Computed values

| formula | space group | system | functional | result |
|---|---|---|---|---|
| tetragonal TiCu4ZnAl2 | #123 | lithium atom occupying a zinc lattice site, 1 out of 4 | PBEsol | ΔE_sub -0.19 eV |
| hexagonal Lu2O2Se | #194 | (11-20) slab, 7.4 Å thin film | PBEsol | calculated E_g^dir 2.182 eV |